Within r2SCAN, amorphous Sn57Hf24In11W8 oxide (remark: a learned potential made the glass) is found to have an ε_s of 15.1.

Within r2SCAN with HSE06's shift, amorphous Zn52Ga32Sn16 oxide (remark: a learned potential made the glass) is found to have a RI at 633 nm of 2.003.

amorphous (Nb2O5)0.242(WO3)0.062(TeO2)0.696 was studied in r2SCAN (remark: a learned potential made the glass), where its ε_s equals 23.4.

Within r2SCAN, amorphous (SiO2)0.614(B2O3)0.205(GeO2)0.181 (remark: a learned potential made the glass) is found to have an ε_s of 3.81.

amorphous Si72N16H12 (at.%, 2.440 g/cc) was studied in r2SCAN with HSE06's shift (remark: a learned potential made the glass; this method failed a lab check: refractive index), where its RI at 633 nm equals 3.643.

Within r2SCAN, amorphous Ni84Zr9N7 (remark: a learned potential made the glass) is found to have a ρ of 8.499 g/cm3, a ⟨CN⟩ of 11.6, an average bond length of 2.515 angstrom and a formation energy relative to the pure elements of -0.0631 eV per atom.

Within HSE06, amorphous (La2O3)0.324(SiO2)0.529(Ta2O5)0.096(Al2O3)0.051 (remark: a learned potential made the glass) is found to have a calculated gap with tail states of 5.52 eV.

amorphous Ge33Te47Se20 was studied in r2SCAN (remark: a learned potential made the glass), where its ε_s equals 16.5.

amorphous (In2O3)0.387(Ga2O3)0.226(ZnO)0.387 was studied in r2SCAN (remark: a learned potential made the glass), where its ε_s equals 15.3.

amorphous In7Ge8Te18Se67 was studied in r2SCAN with HSE06's shift (remark: a learned potential made the glass), where its RI at 1550 nm equals 3.137.

amorphous (La2O3)0.471(MgO)0.426(SiO2)0.103 was studied in r2SCAN (remark: a learned potential made the glass), where its ε_s equals 21.9.

Within r2SCAN with HSE06's shift, amorphous Ge50As17Se24S9 (remark: a learned potential made the glass) is found to have a RI at 1550 nm of 3.862.